Within r2SCAN meta-GGA, tetragonal TbPt4Cd3 in I4/mmm, #139 is found to have a theoretical density of 14.79 g/cc, an energy relative to competing phases of 93 meV atom⁻¹ and a Fermi-level density of states of 0.36 per eV per atom.
Within r2SCAN+rVV10, triclinic Cs2InBSe6 in P1, #1 is found to have a theoretical density of 4.56 g/cc, an energy relative to competing phases of 36 meV atom⁻¹ and a cohesive energy of 3.45 eV/atom.